Computed values

DFT (PBEsol) gives a (11-20) slab of Pt3Cu4 (R3m) (5.3 Å thin film) a mean density of states in a window of roughly ±0.2 eV centred on E_F of 0.815 states/eV per atom.
DFT (PBEsol) gives the (100) surface of Rh3Sn (I4/mmm) (4.0 Å film) a mean density of states in a window of roughly ±0.2 eV centred on E_F of 1.606 states/eV per atom.
hybrid DFT (HSE06) gives a (10-10) slab of Mg6Ir2Rh (P-3m1) (7.8 Å thin film) a mean density of states in a window of roughly ±0.2 eV centred on E_F of 0.255 states/eV per atom.
DFT (PBEsol) predicts that the (11-20) surface of TiTa2Ru4Al (R-3m) (6.5 Å film) has a mean density of states in a window of roughly ±0.2 eV centred on E_F of 0.785 states/eV per atom.